Calculated properties

Mg2CuAlTe4 (I-42m) by PBEsol => lowest optical-branch frequency at the BZ center (negative for an imaginary mode) 50.18 cm^-1
Sb2S2Se (R3m) by rev-vdW-DF2 => lowest optical-branch frequency at the BZ center (negative for an imaginary mode) 51.04 cm^-1
Pd4Ag5 (C2/m) by EAM (force field) => lowest optical-branch frequency at the BZ center (negative for an imaginary mode) 67.17 cm^-1
Ru8Cr (I4/mmm) by GFN1-xTB (tight binding) => lowest optical-branch frequency at the BZ center (negative for an imaginary mode) 117.0 cm^-1